Calculated properties

crystal  symmetry  case  functional  remark  result
MgAlB4  P6/mmm  -  mBEEF  -  average DOS within approximately ±0.2 eV of the Fermi level 0.090 states/eV per atom
PdIr$_{5}$  P4/mmm, tetragonal  with the lattice vectors of Pt$_{5}$Pd  BLYP  -  average DOS within approximately ±0.2 eV of the Fermi level 1.402 states/eV per atom
Re$_{2}$WV$_{2}$  R$\bar{3}$m, rhombohedral  -  r²SCAN  -  average DOS within approximately ±0.2 eV of the Fermi level 0.489 states/eV per atom
NiCuMn$_{2}$Se$_{4}$  P$\bar{4}$2m, tetragonal  -  r²SCAN  doubtful  average DOS within approximately ±0.2 eV of the Fermi level 0.246 states/eV per atom; spin polarization near E$_{F}$ 100 %; maximum site-projected spin moment 4.057 μB
InCu$_{2}$RhSc$_{4}$  R$\bar{3}$m, rhombohedral  strained +1.5% in shear between [0001] and [1$\bar{1}$00]  r²SCAN  -  average DOS within approximately ±0.2 eV of the Fermi level 0.606 states/eV per atom; strain energy 0.506 meV/atom; shear stress 0.582 GPa
TaTi$_{2}$SiGe$_{5}$  C2, monoclinic  -  HSE  -  average DOS within approximately ±0.2 eV of the Fermi level 0.250 states/eV per atom
NiAs-type NbS  -  ε_[1$\bar{1}$00] = +1.5%, uniaxial  HLE17  -  average DOS within approximately ±0.2 eV of the Fermi level 0.740 states/eV per atom; avg. Fermi velocity v$_{F}$ 4.878 10⁵ m/s
Pd$_{3}$Au  Cmmm, orthorhombic  at 1.5 GPa  LDA (VWN)  -  average DOS within approximately ±0.2 eV of the Fermi level 1.524 states/eV per atom; avg. Fermi velocity v$_{F}$ 2.698 10⁵ m/s